- zirconium germanate (Cmmm, no. 65): revPBE hole conductivity effective mass (directional harmonic mean) 1.802 m₀
- ordered CdS0.5Se0.5 (Pm, no. 6), uniaxial strain ε = -1.5% along [100]: LDA hole conductivity effective mass (directional harmonic mean) 0.196 m₀
- LiAlO2 (P41212), +1.6% biaxial strain in the (001) plane, other dimensions held: PBE hole conductivity effective mass (directional harmonic mean) 2.598 m₀, strain energy per atom 3.234 meV/atom, direction-averaged in-plane stress σ_ip (positive for tension) 2.872 GPa
- AlInO3 (R32, no. 155): mBJ (remark: doubtful) hole conductivity effective mass (directional harmonic mean) 1.473 m₀
- ordered GaP0.5As0.5 (Cm, no. 8), ε_biax = -3% in the (100) plane: r²SCAN hole conductivity effective mass (directional harmonic mean) 0.207 m₀, strain energy per atom 22.90 meV/atom, direction-averaged in-plane stress σ_ip (positive for tension) -5.727 GPa
- ordered PbZr0.5Ti0.5O3 (P4/mmm, no. 123): LDA+U hole conductivity effective mass (directional harmonic mean) 0.433 m₀
- Al2BaO12Pb3Ta2 (I4mm, no. 107): r²SCAN+rVV10 (remark: doubtful) hole conductivity effective mass (directional harmonic mean) 0.915 m₀
- w-BN (P63mc), -1.6% biaxial strain in the (11-20) plane: PBE hole conductivity effective mass (directional harmonic mean) 0.697 m₀, strain energy per atom 9.941 meV/atom, direction-averaged in-plane stress σ_ip (positive for tension) -17.16 GPa